near-interface oxygen interstitial in SiO₂/4H-SiC(11-20), 3.5 Å deep in a-SiO₂ from interface 1, 1 O + 1 Si bonded in charge state +1, 2 Si bonded in charge state -2; DFT-HSE06 (remark: one site in one model; one charge is only metastable; not converged with the cell's size; this method missed its lab check); ε(+1/0) − E_VBM, 4H-SiC -1.05 eV; ε(+1/0) relative to the conduction band minimum of 4H-SiC, measured downward 4.19 eV; Fermi level above the amorphous SiO₂ VBM at which charge states +1 and 0 have equal formation energy 1.28 eV; separation between the amorphous SiO₂ conduction-band edge and the +1/0 trap level, E_C − E_t 6.19 eV